DFT results

At the transition-state theory on rev-vdW-DF2//r²SCAN+rVV10 level, the reaction O-H* + InMe3 → O-InMe2* + CH4 (InMe3 = trimethylindium) at a full inhibitor layer of (dimethylamino)trimethylsilane (bound by SiMe3(NMe2) + H* → SiC3H9* + C2H7N; 2.8 per nm²) on amorphous SiO2 with 4.1 OH per nm² (1.45 nm² cell, gas at 10 Pa) (remark: not checked against measurements; one patch of a glass that a learned potential made; the slab has a lower form; with estimated vibrations) shows a base-10 logarithm of the per-site net rate in s⁻¹ at 150 °C, assuming no competing reactions of -13.5, a base-10 logarithm of the per-site net rate in s⁻¹ at 250 °C, assuming no competing reactions of -11.4 and a base-10 logarithm of the per-site net rate in s⁻¹ at 350 °C, assuming no competing reactions of -10.0.
According to transition-state theory on ωB97M-V//r²SCAN+rVV10, the reaction N-H* + AlMe2(OiPr) → N-AlMe(OiPr)* + CH4 (AlMe2(OiPr) = isopropoxodimethylaluminium) on amorphous Si3N4 with 4.3 NH2 and 4.3 NH per nm² (1.16 nm² cell, gas at 10 Pa) (remark: r2SCAN+rVV10 missed its lab check on sticking probabilities; its edge-sharing tetrahedra may be unusually reactive; one patch of a glass that a learned potential made; the slab has a lower form; with estimated vibrations) has a base-10 logarithm of the per-site net rate in s⁻¹ at 150 °C, assuming no competing reactions of -4.3, a base-10 logarithm of the per-site net rate in s⁻¹ at 250 °C, assuming no competing reactions of -1.0, a base-10 logarithm of the per-site net rate in s⁻¹ at 350 °C, assuming no competing reactions of 0.4 and a base-10 logarithm of the per-site net rate in s⁻¹ at 450 °C, assuming no competing reactions of 0.0.
At the transition-state theory on rev-vdW-DF2//r²SCAN+rVV10 level, the reaction O-[C3H9Si]* + Mo(NtBu)2(NMe2)2 → O-Mo(NtBu)2(NMe2)* + [C3H9Si]NMe2 (Mo(NtBu)2(NMe2)2 = bis(tert-butylimido)bis(dimethylamido)molybdenum) at a full inhibitor layer of (dimethylamino)trimethylsilane (bound by SiMe3(NMe2) + H* → SiC3H9* + C2H7N; 2.7 per nm²), less one molecule per cell, on amorphous Al2O3 with 7.2 OH/nm² (lateral cell area 1.11 nm², under 10 Pa of gas) (remark: not checked against measurements; crowded by its periodic images; one patch of a glass that a learned potential made; the slab has a lower form; with estimated vibrations) shows a base-10 logarithm of the per-site net rate in s⁻¹ at 150 °C, assuming no competing reactions of -15.6, a base-10 logarithm of the per-site net rate in s⁻¹ at 250 °C, assuming no competing reactions of -13.7 and a base-10 logarithm of the per-site net rate in s⁻¹ at 350 °C, assuming no competing reactions of -12.4.
According to transition-state theory on optB88-vdW//r²SCAN+rVV10, the reaction [CHO2]* + HfCp(NMe2)3 → NMe2* + [CHO2]Hf(C5H5)(NMe2)2* (HfCp(NMe2)3 = (cyclopentadienyl)tris(dimethylamido)hafnium) at a full inhibitor layer of HCOOH (bound by HCOOH → CHO2* + ½ H2; 7.6 per nm²) on bare Ru(0001) (1.57 nm² cell, gas at 10 Pa) (remark: not checked against measurements; a surface atom is drawn up, over an unknown barrier; from a constrained structure, not a true saddle; its electronic state is in doubt; the final products' energy is unknown; with estimated vibrations) has a base-10 logarithm of the per-site net rate in s⁻¹ at 150 °C, assuming no competing reactions of -40.6, a base-10 logarithm of the per-site net rate in s⁻¹ at 250 °C, assuming no competing reactions of -34.2 and a base-10 logarithm of the per-site net rate in s⁻¹ at 350 °C, assuming no competing reactions of -29.8.
According to transition-state theory on rev-vdW-DF2//r²SCAN+rVV10, the reaction MoO2Cl2 → MoO2Cl* + Cl* on amorphous HfO2 with 6.7 OH/nm² (lateral cell area 1.19 nm², under 10 Pa of gas) (remark: this method missed its lab check on sticking probabilities; a higher saddle may lie on the way; one patch of a glass that a learned potential made; other bonds change too; the product can fall back, so it assumes a further step that takes 1 s; the saddle may be that of another motion) has a base-10 logarithm of the per-site net rate in s⁻¹ at 150 °C, assuming no competing reactions of 0.3, a base-10 logarithm of the per-site net rate in s⁻¹ at 250 °C, assuming no competing reactions of -0.3, a base-10 logarithm of the per-site net rate in s⁻¹ at 350 °C, assuming no competing reactions of -2.4 and a base-10 logarithm of the per-site net rate in s⁻¹ at 450 °C, assuming no competing reactions of -4.0.
At the transition-state theory on r²SCAN+rVV10 level, the reaction Mo(cht)(CO)3 → Mo(cht)(CO)2* + CO* (Mo(cht)(CO)3 = tricarbonyl(cycloheptatriene)molybdenum) at a full inhibitor layer of bis(dimethylamino)dimethylsilane (bound by SiMe2(NMe2)2 → SiC4H12N* + C2H6N*; 1.3 per nm²) on bare (110) face of tungsten (lateral cell area 1.48 nm², under 10 Pa of gas) (remark: not checked against measurements; a spectator ligand has slipped on or left its metal; from a constrained structure, not a true saddle; the inhibitors move aside, over an unknown barrier; the rate leaves out the wait in a deeper state, so may be far too fast; the top may be a constrained point on the way into the layer; with estimated vibrations) shows a base-10 logarithm of the per-site net rate in s⁻¹ at 150 °C, assuming no competing reactions of -12.2, a base-10 logarithm of the per-site net rate in s⁻¹ at 250 °C, assuming no competing reactions of -10.8 and a base-10 logarithm of the per-site net rate in s⁻¹ at 350 °C, assuming no competing reactions of -9.8.